Simulation summary

[r2SCAN] ZnPdCa2 [P4/mmm]: quadrupole coupling size (Pd) = 34.2 MHz, highest NQR line (Pd) = 10.3 MHz, field gradient Vzz (Zn) = -1.63 ×10²¹ V/m², field gradient's asymmetry (Zn) = 0.00, quadrupole coupling size (Zn) = 4.79 MHz, highest NQR line (Zn) = 1.44 MHz